Simulation summary

Mo₂WS₃Te₃, ultrathin sheet | DFT (PBEsol) (remark: doubtful: it includes the strain energy of another functional's geometry) | formation energy: -0.51 eV/atom
ordered Ge₀.₅Si₀.₅O₂ in Cmmm | PBEsol+D3(BJ) (remark: doubtful: it includes the strain energy of another functional's geometry) | formation energy: -2.27 eV/atom